At the DFT-PBEsol level, WMo$_3$O$_{12}$ (space group No. 6) ((001) biaxial strain, ε = -1.2%) shows a calculated minimum direct energy gap of 2.033 eV.